MoS2 monolayer in contact with Td-MoTe2
functional: r²SCAN+rVV10 with HSE06 band edges
remark: this method failed a lab check: a barrier's change between two contacts, against spectra
electron barrier height: 0.618 eV
hole barrier height: 1.46 eV

Pmmn RuB2(001) on P42/mnm MgH2(100)
functional: r²SCAN+rVV10
shortest nearest-neighbor distance across the interface: 1.67 angstrom
interface dipole potential: -0.591 eV

Fm-3m LaSe(100) on Im-3m W(110)
functional: r²SCAN+rVV10
interfacial work of separation: 2.10 J/m^2
shortest nearest-neighbor distance across the interface: 2.66 angstrom
ΔΦ (LaSe relative to W): -2.71 eV

R3m Ga3PO7(11-20) on Fm-3m KCl(100)
functional: r²SCAN+rVV10 with HSE06 band edges
band offset VBM(Ga3PO7) − VBM(KCl): 0.162 eV
band offset CBM(Ga3PO7) − CBM(KCl): -0.965 eV

β-(InxGa1−x)2O3 (x = 0.125)/β-Al0.75In0.5Ga0.75O3 heterojunction on a (−201) β-Al0.75In0.5Ga0.75O3 substrate
functional: a dielectric-dependent hybrid + SOC
remark: this method failed a lab check: barrier for holes
band offset VBM(β-In0.25Ga1.75O3) − VBM(β-Al0.75In0.5Ga0.75O3): -0.112 eV

RuO2 on a Ge (001) substrate
functional: r²SCAN with HSE06 band edges
remark: this method failed a lab check: a barrier's change between two nitrides or other such compounds on Si or Ge
electron barrier height: 0.244 eV
hole barrier height: 0.409 eV

β-Al0.75Ga1.25O3/β-Al1.25In0.25Ga0.5O3 on β-Ga2O3(010)
functional: a dielectric-dependent hybrid + SOC
band offset CBM(β-Al1.25In0.25Ga0.5O3) − CBM(β-Al0.75Ga1.25O3): -0.0110 eV
calculated band gap of β-Al0.75Ga1.25O3: 5.78 eV
calculated band gap of β-Al1.25In0.25Ga0.5O3: 5.92 eV

Fm-3m Ba2MgWO6 (100) covered by Pm-3m TmTl (100)
functional: r²SCAN+rVV10
remark: this method failed a lab check: work of separation
interfacial work of separation: 3.33 J/m^2

monolayer α-In2Se3 (octahedral In down) on Ag(100)
functional: r²SCAN+rVV10
ideal work of separation (unrelaxed): 0.920 J/m^2
interfacial spacing: 2.40 angstrom
work function Φ of the contact: 4.30 eV
ΔE_vac on adding the sheet: -0.425 eV

Cmcm ZrSi2 (021) covered by Cmcm HfSi2 (021)
functional: r²SCAN+rVV10
interfacial work of separation: 3.41 J/m^2
shortest nearest-neighbor distance across the interface: 2.40 angstrom
ΔΦ (HfSi2 relative to ZrSi2): 0.0338 eV

P2_13 RhSi (110) covered by Im-3m Nb (110)
functional: r²SCAN+rVV10
interfacial work of separation: 4.08 J/m^2
shortest nearest-neighbor distance across the interface: 2.46 angstrom
ΔΦ (Nb relative to RhSi): -0.453 eV

P-3m1 Ag2F(10-10) on I-4 ZnGa2Te4(100)
functional: r²SCAN+rVV10
shortest nearest-neighbor distance across the interface: 2.57 angstrom
interface dipole potential: -0.428 eV

Fm-3m SrO (100)/C2/c SrGeO3 (100), fit 2
functional: r²SCAN+rVV10 with HSE06 band edges
band offset VBM(SrO) − VBM(SrGeO3): 2.33 eV
band offset CBM(SrO) − CBM(SrGeO3): 1.84 eV

Pmn21 Ag3PSe4(110) on P21/c As2S3(010)
functional: r²SCAN+rVV10 with HSE06 band edges
band offset VBM(Ag3PSe4) − VBM(As2S3): 0.906 eV
band offset CBM(Ag3PSe4) − CBM(As2S3): -0.471 eV

Fd-3m Si (100) covered by Pm-3m Sr3BiN (110), fit 3
functional: r²SCAN+rVV10
interfacial work of separation: 1.61 J/m^2
shortest nearest-neighbor distance across the interface: 1.74 angstrom
interface dipole potential: -3.14 eV

Fm-3m Cu (110) covered by R-3m Y2C (0001)
functional: r²SCAN+rVV10
interfacial work of separation: 2.74 J/m^2
shortest nearest-neighbor distance across the interface: 2.64 angstrom
ΔΦ (Y2C relative to Cu): -0.501 eV

R-3m CuCrO2 (1-102)/F-43m LiAlGe (100)
functional: r²SCAN+rVV10 with HSE06 band edges
band offset VBM(CuCrO2) − VBM(LiAlGe): -1.95 eV
band offset CBM(CuCrO2) − CBM(LiAlGe): 0.982 eV

Fm-3m HoAs(100) on Fm-3m ScN(100)
functional: r²SCAN+rVV10
remark: this method failed a lab check: work of separation
interfacial work of separation: 0.741 J/m^2

a-ZrO2–MoW interface
functional: r²SCAN with HSE06 band edges
remark: a learned potential made the glass; doubtful
hole barrier height: 3.96 eV

Pnma Sr2Si (100)/P6_3mc ZnO (10-10)
functional: r²SCAN+rVV10 with HSE06 band edges
band offset VBM(Sr2Si) − VBM(ZnO): 2.53 eV
band offset CBM(Sr2Si) − CBM(ZnO): 0.802 eV

Zn2SnSiN4 (#31)
functional: r2SCAN meta-GGA
r2SCAN work of adhesion to Ag(111): 0.86 J/m^2
r²SCAN-calculated excess energy per unit area of the interface with Ag(111): 1.26 J/m^2
ratio of work of adhesion to work of cohesion for the interface with Ag(111) (DFT-r2SCAN): 0.47

Fm-3m TaC (100) covered by P6_3/mmc Nb2GaC (0001)
functional: r²SCAN+rVV10
interfacial work of separation: 4.02 J/m^2
shortest nearest-neighbor distance across the interface: 2.25 angstrom
ΔΦ (Nb2GaC relative to TaC): 1.17 eV

Fd-3m ZrMo2 (111) covered by P6_3/mmc Ti2AlN (0001), fit 2
functional: r²SCAN+rVV10
interfacial work of separation: 5.18 J/m^2
shortest nearest-neighbor distance across the interface: 2.57 angstrom
ΔΦ (Ti2AlN relative to ZrMo2): 0.174 eV

F-43m CdSe (100) covered by I4/mmm Pt2Si (100)
functional: r²SCAN+rVV10
shortest nearest-neighbor distance across the interface: 2.44 angstrom
interface dipole potential: -0.733 eV

Fm-3m Pt (111)/R-3m B6As (10-11) interface, fit 2
functional: r²SCAN+rVV10 with HSE06 band edges
remark: this method failed a lab check: a barrier's change between two metals on one substrate
electron barrier height: 1.96 eV
hole barrier height: 1.43 eV

Pnma SrCaGe (001) covered by P2_1/c BaO2H2 (001)
functional: r²SCAN+rVV10
interfacial work of separation: 1.07 J/m^2
shortest nearest-neighbor distance across the interface: 2.34 angstrom
interface dipole potential: -1.69 eV

Fm-3m Au(111) on I4/mcm Ba3SiO5(110), fit 2
functional: r²SCAN+rVV10 with HSE06 band edges
remark: this method failed a lab check: a barrier's change between two metals on one substrate
electron barrier height: 3.06 eV
hole barrier height: 1.88 eV

R-3m Sr2NI(10-14) on I-42m Cu2HgSiTe4(110)
functional: r²SCAN+rVV10 with HSE06 band edges
band offset VBM(Sr2NI) − VBM(Cu2HgSiTe4): -0.543 eV
band offset CBM(Sr2NI) − CBM(Cu2HgSiTe4): 1.56 eV

Fd-3m Si(111) on P63mc ZnO(0001)A, fit 2
functional: r²SCAN+rVV10
interfacial work of separation: 2.70 J/m^2
shortest nearest-neighbor distance across the interface: 1.61 angstrom
interface dipole potential: -1.13 eV

BaTaO3 (Pm-3m)
functional: r2SCAN meta-GGA
atomic volume: 13.7 A^3/atom

I4/mmm VNi3 (112)/P6_3/mmc WSe2 (0001) interface
functional: r²SCAN+rVV10 with HSE06 band edges
remark: this method failed a lab check: a barrier's change between two metals on one substrate
electron barrier height: 0.683 eV
hole barrier height: 0.733 eV

Pnma YCrO3 (001) covered by Immm Rb2PtS2 (001)
functional: r²SCAN+rVV10
interfacial work of separation: 0.393 J/m^2
shortest nearest-neighbor distance across the interface: 2.76 angstrom
interface dipole potential: -1.27 eV